crystal  system  functional  result
otherwise saturated H/Si(110) surface  reaction SiF4(g) → SiF3* + F* (dissociative adsorption) at two bonded surface atoms (bare Si and bare Si), calculated in a cell of 1.25 square nanometers  r²SCAN+rVV10  change in the cell's outward dipole (at the transition state, from the surface before the step) -0.29 e Å; Hirshfeld charge of the reacting F atom (at the transition state) -0.10 e; change in the cell's outward dipole (with the products adsorbed, from the surface before the step) -0.30 e Å
Cl* on clean α-MoO3(010)  coverage of 0.77 nm⁻²  r²SCAN+rVV10  shortest nonbonded distance from adsorbate Cl to surface O 2.58 Å